Simulation summary

## clean (001) surface of monoclinic WO3, recoil ejection of O from the surface, primary knock-on atom O in the topmost position, 1 O–W bond to the slab, directed along the normal toward vacuum, 1.08 nm² cell, 0 K
r2SCAN molecular dynamics results
remark: not checked against measurements
threshold recoil energy: 8.08 eV
ratio of the threshold recoil energy to the frozen-atom removal energy: 1.03

## initially bare Mo(110), then modified (added S: 10.7 per nm²), recoil ejection of S from the surface, kick along the outward normal to the S atom, which has 3 S-Mo bonds to the surface and is outermost, 0.84 nm² cell at 0 K
r2SCAN molecular dynamics results
remark: this method missed its lab check on differences between elements' cohesive energies
threshold recoil energy: 5.41 eV
ratio of the threshold recoil energy to the frozen-atom removal energy: 1.04

## fluorinated m-HfO2(001) (7.6 bridging F nm⁻²), recoil ejection of HfF2 from the surface, HfF2 incl. shared ligands, outward surface-normal kick, 4 Hf-O, 2 F-Hf surface bonds, Hf 1.13 Å below the top atom, 1.06 nm² cell, 0 K
r2SCAN molecular dynamics results
remark: not checked against measurements; may be off, as the trajectory didn't conserve energy well; it passes close to another atom; the threshold for a recoil of one of its atoms alone could be quite different
threshold recoil energy (at which the Hf leaves as HfF2O): 15.2 eV

## initially bare cubic TaN(100), then modified (added F: 5.2 per nm²), recoil ejection of F from the surface, kick along the outward normal to the F atom, which has 1 F-Ta bond to the surface and is outermost, 0.77 nm² cell at 0 K
r2SCAN molecular dynamics results
remark: not checked against measurements; the fragment may still share charge with the slab where its flight was stopped; r2SCAN probably overstates the slab's magnetism
threshold recoil energy: 6.00 eV
ratio of the threshold recoil energy to the frozen-atom removal energy: 1.00

## rearranged form of bare β-Ga2O3(010), then modified (O replaced by 2 F: 0.7 per nm²), recoil ejection of GaF from the surface, GaF incl. shared ligands, outward surface-normal kick, 3 Ga-O, 1 F-Ga surface bonds, Ga 0.53 Å below the top atom, 1.37 nm² cell, 0 K
r2SCAN molecular dynamics results
remark: not checked against measurements; the threshold for a recoil of one of its atoms alone could be quite different
threshold recoil energy: 15.8 eV
ratio of the threshold recoil energy to the frozen-atom removal energy: 1.74

## clean Cu(111) surface after addition of 1.5 O/nm², recoil ejection of Cu from the surface, θ = 0° kick along the outward normal to Cu, anchored by 9 Cu-Cu and 1 Cu-O bonds, 1.09 Å below the highest atom, 0.66 nm² cell, 0 K
r2SCAN molecular dynamics results
remark: this method missed its lab check on differences between elements' cohesive energies; it probably has to squeeze past another atom
threshold recoil energy: 6.08 eV
ratio of the threshold recoil energy to the frozen-atom removal energy: 1.17

## (100) face of Si0.5Ge0.5, 2×1 reconstructed and covered with one hydrogen per dimer atom, after gaining 4.9 HF units per square nanometer, recoil ejection of SiF3 from the surface, COM kick to SiF3 along the outward normal, 1 Si-Ge bond to slab, group's Si at depth 1.44 Å from topmost atom, A_cell = 1.22 nm², T = 0 K
r2SCAN molecular dynamics results
remark: not checked against measurements; may be off, as the trajectory didn't conserve energy well; a weaker kick sends it skimming sideways, and might free it in the end; the threshold for a recoil of one of its atoms alone could be quite different
threshold recoil energy (at which the Si leaves as SiF3(GeH2)): 4.67 eV

## clean Al(111) surface after addition of 14.5 F/nm², recoil ejection of AlF from the surface, outward-normal kick to the whole AlF group, 1 Al-Al and 4 Al-F bonds to the surface, Al 1.46 Å below the highest atom, 0.83 nm² cell, 0 K
r2SCAN molecular dynamics results
remark: this method missed its lab check on differences between elements' cohesive energies; may be off, as the trajectory didn't conserve energy well; the threshold for a recoil of one of its atoms alone could be quite different
threshold recoil energy (at which the Al leaves as AlF2): 8.10 eV